According to DFT (PBEsol), zinc blende AlN doped with 58.3% Sc on the cation sites (0 GPa, Sc28Al20N48 quasirandom supercell, single configuration) has a cell length a of 4.649 Å.

According to RPBE//rev-vdW-DF2, Mo(CH2CHCH2)4* → Mo(CH2CHCH2)3* + CH2CHCH2* on Mo(110) has a transition-state energy relative to the adsorbed reactant of 0.44 eV and a transition-state energy referenced to the vapour-phase reactant of 0.17 eV.

At the HSE06 ΔSCF on r²SCAN+rVV10 geometries level, a surface O atom (bonded to Si, and to Sn of the adsorbate; level with the adsorbate-free surface's top heavy atom) beside reacted Sn(iPr)(NMe2)3 (turned into C9H27N3Sn (with H2 from the slab, on O)) on α-cristobalite SiO2(101) with 4.9 single silanols per nm² (coverage 0.61 per nm²) (remark: its lab check passed, but had no case like this; other products may be lower) shows an O 1s BE (vs. E_vac of the adsorbate-free surface, one-point calibration to experiment) of 536.27 eV and an O 1s chemical shift referenced to the substrate's own O 1s line of -1.68 eV.

At the r²SCAN ΔSCF level, a Zn atom (neighbours O at 1.98, 2.06, 2.09 and 2.19 Å; H at 1.81 Å; nearest metal In at 3.15 Å; 1.81 Å from the defect) at interstitial H (charge -1; as H on metal; nearest metals Zn at 1.8 Å, In at 1.9 Å, Ga at 2.9 Å, Zn at 3.1 Å and In at 3.1 Å) in a-InGaZnO (In:Ga:Zn = 3:2:1) (remark: not checked against measurements; a learned potential made the glass; usually not the lowest form at this charge; without the cell's charged background, about 0.2 eV higher per unit of positive charge) shows a Zn 2p core-level binding energy shift relative to the Zn average in the defect-free film of -0.14 eV.

According to transition-state theory on rev-vdW-DF2//r²SCAN+rVV10, the reaction [I]* + HfCl4 → Cl* + [I]HfCl3* at a full inhibitor layer of iodoethane (bound by EtI → C2H4* + I* + ½ H2; 2.7 per nm²), less one molecule per cell, on bare W(110) slab (1.48 nm² surface unit cell, gas-phase pressure of 10 Pa) (remark: not checked against measurements; the reference layer relaxed to a lower form; with estimated vibrations) has an Arrhenius activation energy at 250 °C, relative to the adsorbed state of 0.41 eV, a log k (base 10, k in s⁻¹) for the surface reaction from the adsorbed state at 250 °C of 9.2, a log10(k_rev/s⁻¹) at 250 °C of 6.2 and a log₁₀ of the forward reaction rate per surface site (s⁻¹) at 250 °C, back reaction ignored of 4.1.

At the r²SCAN+rVV10 level, the reaction Ru(EtCp)2 → C14H17Ru* + H* (by C-H scission, and then H2O leaves to the gas; Ru(EtCp)2 = bis(ethylcyclopentadienyl)ruthenium) at a full inhibitor layer of (dimethylamino)trimethylsilane (bound by SiMe3(NMe2) + H* → SiC3H9* + C2H7N; 2.8 per nm²) on Cu2O(100) with 5.6×10¹⁴ cm⁻² bridging OH (copper native oxide model) (1.43 nm² of surface per supercell) (remark: not checked against measurements; a surface atom is drawn up, over an unknown barrier) shows a ΔE_r for forming the adsorbed products from the non-interacting reactants of 1.59 eV and a ΔE, separated reactants → separated products of 3.02 eV.

At the DFT (PBEsol) level, wurtzite Al0.75Sc0.25N with 12.5% Mg on the cation sublattice compensated by V_N on 4.17% of N sites (stress-free, Al30Sc12Mg6N46 SQS supercell, one configuration, monodomain) (remark: the same calculation in r2SCAN+rVV10 missed its lab check) shows a piezoelectric charge coefficient (d33) of 31.9 pm/V, a piezoelectric charge coefficient (d31) of -11.0 pm/V, a piezoelectric charge coefficient (d15) of -2.8 pm/V and a piezoelectric strain coefficient d33,f of a laterally clamped film, along c of 16.62 pm/V.

At the DLPNO-CCSD(T)/CBS//B3LYP-D4 plus ωB97M-V/SMD solvation level, Si-Si bond cleavage in Si(SiH3)2(OH)-SiH3 (a cluster model of silicon) by HF2⁻ in aqueous solution (explicit solvation by 2 further H2O, 1 mol dm⁻³ etchant, by an associative mechanism) (remark: this method missed its lab check) shows a ΔG_RC relative to isolated reactants (T = 25 °C) of 19.5 kJ mol⁻¹, a G(TS1) − ΣG(isolated reactants) at 25 °C (Si–F bond formation and 2 H transfers) of 68.7 kJ mol⁻¹, a G_rel of the 1st intermediate (adduct, T = 25 °C, referenced to separated reactants) of 39.7 kJ mol⁻¹, a ΔG‡ of TS2 (Si–Si scission, 25 °C) measured from the separated reactants of 80.6 kJ mol⁻¹, a ΔG(separated reactants → Int2) at 25 °C, with the bond cleaved and a new substituent on the central atom of 77.7 kJ mol⁻¹ and a G_rel of the product complex (25 °C, reference: infinitely separated reactants) of -87.0 kJ mol⁻¹.

At the ωB97M-V//ωB97X-D3(BJ) level, the gas-phase dissociative ionization e⁻ + Rh(C5Me5)(C2H4) → Rh(C2H4)⁺ + C5Me5 + 2 e⁻ (remark: not checked against measurements) shows an E_th (thermochemical, 0 K) of 10.17 eV.

According to DFT (r2SCAN), the hcp Ru(0001) / B20 PtAl(001) junction (bottom-to-top order, 15:4 surface-cell match, maximum strain 1%, 7° twist between close-packed rows of successive crystals) (remark: this method missed its lab check; an idealized interface) has a work of adhesion between lower Ru and upper PtAl of 2.97 J/m^2.

At the r²SCAN+rVV10 level, a free-standing α-Al2O3(01-12) slab (corundum, R-3c) with 8 cation layers (indices referred to a 4.8 × 4.8 × 13.0 Å cell, 1 O adsorbed as peroxide per 24 Å² surface cell on each side) (remark: not checked against measurements) shows a cation layer 1–2 spacing (surface layer = 1, avg. of both sides) of 1.384 Å, a cation layer 2–3 spacing (surface layer = 1, avg. of both sides) of 2.077 Å, a cation layer 3–4 spacing (surface layer = 1, avg. of both sides) of 1.411 Å and a cation layer 4–5 spacing (surface layer = 1, avg. of both sides) of 2.058 Å.

At the r²SCAN + Boltzmann transport with electron-phonon scattering level, half-Heusler MgNiSb (remark: this method missed its lab check) shows an electron-phonon resistivity ρ_e-ph at T = 295 K of 8.57 micro-ohm cm and an electron mean free path λ at 295 K, from the ρλ product and the phonon-limited resistivity of 12.2 nm.

At the LC-ωPBE-D3(BJ)/SMD//B3LYP-D4 level, the aqueous cleavage of the Si-O bond of Si(OSiH3)2F-OSiH3 (a cluster model of SiO2) by H3PO4 (3 further explicit waters, etchant at 1 mol/L, an alternative to the lowest path found, associative path) (remark: this method missed its lab check) shows a Gibbs energy of activation at 25 °C taken as the largest increase from the reactants or any preceding minimum of 60.2 kJ mol⁻¹.

At the hybrid DFT (HSE06) level, interstitial H in monoclinic ZrO2 (P21/c) (in its lowest form at each charge) (remark: not checked against measurements) shows a lowest principal value of the defect elastic dipole, q = -1, Fermi energy at the valence-band maximum (expansion positive) of -2.4 eV, a P_2 (principal elastic dipole components ordered P_1 ≤ P_2 ≤ P_3, positive = expansive), q = -1, E_F = E_VBM of 2.6 eV and a highest elastic dipole principal value for the defect with charge -1, Fermi level at the top of the valence band (expansion positive) of 8.3 eV.

At the r²SCAN+rVV10 with PBEsol's Born charges and ε∞ level, Hf-doped rutile TiO2 (1 Hf replacing Ti in 8 formula units) (film orientation (110), coherent with SnO2 substrate, space group Cm (No. 8), ideal rutile basis with a ≤ b, single domain, temperature 0 K, constant strain) (remark: this method missed its lab check; functionals give different space groups; for one orientation of the dopants; the cell is polar, so this may be a frozen ferroelectric's response; undoped rutile TiO2 comes out much too soft) shows a relative permittivity normal to the film between −1 and +1 MV/cm of 83.0, an induced polarization along the film normal at E = 1 MV/cm of 7.26 μC/cm² and an out-of-plane energy storage density at 1 MV/cm of 3.32 J/cm³.

At the DFT (PBEsol) level, H at the coherent interface of Ir(111) with Ru(0001) (one solute atom per 0.77 nm², matched at 1:1 surface cells, rotated by 0°, Ru strained by 0.5% and 0.5%) (remark: the same calculation in r2SCAN missed its lab check; an idealized interface, with no sites tried inside the Ru; the conductor would break within itself first) shows a Rice-Wang ΔW_sep per solute, solute retained on the cleaved Ir surface (< 0 embrittling) of -1.09 eV.

At the RPA+rSE@PBEsol//r²SCAN+rVV10 level, H2O adsorbed on AlN(0001), with NH2 on three in four of the top Al atoms and NH3 on the rest (coverage 1.00 per nm², intact) (remark: not checked against measurements; the slab has an unscreened polarization field) shows an adsorption energy (negative if bound) of -0.31 eV.

At the rev-vdW-DF2//r²SCAN+rVV10 level, HfCl4 adsorbed on a full inhibitor layer of butylphosphonic acid (bound by BuPO3H2 → PC4H10O3* + ½ H2; 5.7 per nm²), less one molecule per cell, on bare Ru(0001) slab (1.57 nm² of surface per supercell) (remark: not checked against measurements; the reference layer relaxed to a lower form) shows an adsorption energy for molecular (undissociated) adsorption, negative if favorable of -0.32 eV.

At the rev-vdW-DF2 level, the reaction Ru(CH3NC(CH3)NCH2)(Me-amd)* → Ru(Me-amd)* + CH3NC(CH3)NCH2* on Ru/Si-terminated CsCl-type RuSi(110) (Me-amd: N,N'-dimethylacetamidinate) (remark: this method puts whole depositions too far uphill) shows a reaction energy E_rxn, non-interacting separate adsorbates of 0.47 eV.

According to transition-state theory on optB88-vdW//r²SCAN+rVV10, the reaction Mo(MeCp)(CO)2(NO) → Mo(MeCp)(CO)2* + NO* (Mo(MeCp)(CO)2(NO) = dicarbonyl(methylcyclopentadienyl)(nitrosyl)molybdenum) on bare TiN(100) (1.16 nm² cell, gas at 10 Pa) (remark: r2SCAN+rVV10 missed its lab check on sticking probabilities; a structure isn't fully relaxed; the product can fall back, so it assumes a further step that takes 1 s; with estimated vibrations) has a log10 of net reaction events per site per second at 150 °C, disregarding competing reactions of -11.6, a log10 of net reaction events per site per second at 250 °C, disregarding competing reactions of -9.3, a log10 of net reaction events per site per second at 350 °C, disregarding competing reactions of -7.8 and a log10 of net reaction events per site per second at 450 °C, disregarding competing reactions of -6.7.

At the r²SCAN-D4/SMD//B3LYP-D4 with no outer waters level, the aqueous half-reaction [RuO2F3(H2O)]⁻ + 2 H⁺ + 2 e⁻ ⇌ [RuF3(OH)2(H2O)]⁻ (remark: the same calculation in ωB97M-V/SMD missed its lab check; the method's mean absolute error on like measurements is 0.26 V) shows a standard-state reduction potential referenced to SHE of 0.83 V.

At the DFT (r2SCAN) level, the γ-line for a rigid shift of 1/3[-12-10] on the (10-10) plane of gallium nitride (GaN) (P63mc) (for the 1.84 Å interplanar gap, with 2×10²⁰ valence-band holes per cubic centimetre) (remark: not checked against measurements) shows a γ_us (normal relaxation only) of 2529 mJ/m², a fraction of the full slip at which the generalized stacking fault energy peaks, relaxed only along the normal of 0.5 and a peak restoring shear stress from the GSFE curve, normal-only relaxation of 26.13 GPa.

According to ωB97M-V//PBE0-D3(BJ), the gas-phase reaction TeH(NMe2) → Te + HNMe2 (remark: not checked against measurements; spin-orbit coupling is treated only roughly) has an enthalpy of reaction at 298 K of 47.9 kJ mol⁻¹, a free energy change ΔG for the reaction at 298 K, 1 bar of 11 kJ mol⁻¹, a free energy change ΔG for the reaction at 500 K, 1 bar of -14 kJ mol⁻¹ and a free energy change ΔG for the reaction at 700 K, 1 bar of -37 kJ mol⁻¹.

At the DFT (r2SCAN) level, a Zn atom (bonded to 4 O; 2.45 Å from the defect) at an O vacancy holding two H (charge +2; as one H on metal and a hydroxyl; the missing O was bonded to 3 In and 1 Zn; nearest metals Zn at 2.1 Å, In at 2.1 Å, In at 2.2 Å, In at 2.7 Å and Zn at 2.8 Å) in a-In-Zn-O (cation ratio In:Zn = 1:3) (remark: not checked against measurements; a learned potential made the glass; without the cell's charged background, about 0.2 eV higher per unit of positive charge; with the core hole its sign may differ) shows an initial-state Zn 1s binding energy relative to the average for zinc in the defect-free film of -0.07 eV and an initial-state contribution to the Zn 1s binding energy shift, referenced to the same atom with no defect present of 0.17 eV.

At the hybrid DFT (HSE06) level, interstitial H near the Si(001)/HfO2 interface (d = 3.7 Å into Si from interface 1, upper HfO2/Si(001) face, 2-fold Si coordination for q = +1, 1-fold for q = -1) (remark: one site in one model; a metastable level; its depth differs with its charge; this method missed its lab check) shows a thermodynamic transition level ε(0/-1) relative to the Si valence band maximum of 0.79 eV, an E_C − E_t (0/-1, Si) of 0.33 eV, a defect level (0/-1) above E_V of a-HfO2 of 3.01 eV and a trap depth below the conduction band of amorphous HfO2, 0/-1 transition of 2.55 eV.

According to DFT (PBEsol), the S adatom on the (111) surface of silver (Ag) (Fm-3m) (S adsorbed in the fcc site at the terrace center, coordinated to 3 terrace Ag atoms, on unreconstructed stepped (557) with 14.1 Å terraces and close-packed, square-microfacet A steps, one S every 8.6 Å along the step direction) (remark: converged only to about 0.04 eV) has a change in work function (Φ − Φ_clean) of 0.26 eV.

According to ωB97X-D3(BJ), gaseous SnH3(NHMe)⁺ (doublet, cation of: trihydrido(methylamido)tin) has a q_Hirshfeld(Sn) of 0.64 e, a partial charge (Hirshfeld) per terminal H on the central Sn of -0.03 e, a Hirshfeld charge on the methylamido ligand of 0.45 e, a Sn Hirshfeld spin population of 0.02, a Hirshfeld spin on each terminal H bound directly to the central Sn of 0 and a Hirshfeld spin population on the methylamido ligand of 0.95.

At the HSE06 on r²SCAN geometries level, a Ga atom (with a share of the trapped electrons; neighbours O at 1.88, 1.94 and 2.00 Å; nearest metal Zn at 2.42 Å; 4.23 Å from the defect) at interstitial H (charge -1; as a hydroxyl; nearest metals Zn at 2.4 Å, Zn at 2.4 Å, Zn at 2.5 Å, In at 2.8 Å and In at 2.9 Å) in a-InGaZnO (In:Ga:Zn = 3:1:2) (remark: such values missed their lab check; a learned potential made the glass; metals trap two of the electrons, and in HSE06 such forms are almost never as stable as charge +1) shows a ⁷¹Ga quadrupolar coupling constant C_Q of -30.0 MHz and an asymmetry η_Q of the quadrupole coupling tensor of 0.58.

At the ωB97X-D3(BJ) level, gaseous Ru(CO)(PMe3)⁻ (doublet, anion of: carbonyl(trimethylphosphine)ruthenium) shows a Ru–C distance (center to ligand) of 1.782 Å, a distance between the ruthenium and phosphorus atoms of 2.153 Å and a C–Ru–P angle of 93 °.

At the DFT (r2SCAN) level, Sc at the Al(111)/TiN(111) coincidence interface with Ti-terminated TiN (areal solute density 1/0.90 nm⁻², commensurate 13:12 surface cells, θ = 16.1°, ε(TiN) = -1.7%, -1.7%) (remark: this method missed its lab check; an idealized interface, with no sites tried inside the TiN; the fracture surfaces are metastable; the conductor would break within itself first) shows a Rice-Wang ΔW_sep per solute, solute retained on the cleaved Al surface (< 0 embrittling) of -0.48 eV and a ΔW_sep per unit area, solute staying with the Al slab on separation of -0.09 J/m^2.

According to r²SCAN-D4//ωB97X-D3(BJ), the dissociative attachment process e + S(O)H → O + SH⁻ in the gas phase (remark: not checked against measurements) has an E_th (thermochemical, 0 K) of 2.17 eV.

At the B2GP-PLYP-D3(BJ)//ωB97X-D3(BJ) level, the removal of one chlorine atom from an isolated PtCl2 molecule to leave PtCl (remark: not checked against measurements) shows a BDE(0 K) of 3.49 eV.